Computed values

[HSE06-D3(BJ)//r²SCAN+rVV10 with a ωB97M-V cluster correction] amorphous SiO2 with 4.1 F per nm², etch step (*O)3SiF + FNO(g) → (*O)2SiF2 + *ONO (FNO breaking the Si-O back bond), at the Si that starts bonded to F at 1.56, O at 1.61, O at 1.62 and O at 1.64 Å, whose 1.64 Å bond breaks, 1.45 nm² cell (remark: r2SCAN+rVV10 missed its lab check on barriers; a lower path may exist; one patch of a glass that a learned potential made; one site of one small amorphous model; the surface is metastable, as it has a lower form): E_act (adsorbed reactants → TS) = 0.74 eV, ΔE‡ measured from the separated reactants = 0.48 eV, backward activation energy Ea,b = 1.72 eV, overall activation energy (maximum energy increase from any state to any subsequent state) = 0.74 eV
[r²SCAN+rVV10] H-terminated Si0.5Ge0.5(100)-(2×1) surface with one H per dimer atom, etch step H(g) → H (on its neighbour Si), with the surface's Ge-Si parted (the first reaction of H• near the Ge-Si back bond of (*Si)2(*SiH)GeH), near the site: one Si atom starts bonded to Si at 2.35, Ge at 2.38, Ge at 2.40, Ge at 2.41 Å, 1.22 nm² cell (remark: this method missed its lab check on barriers; another bond may react more easily; no saddle was found; one random arrangement of the alloy; semilocal DFT tends to lower or remove radicals' barriers): activation barrier from the start of the path = 0.00 eV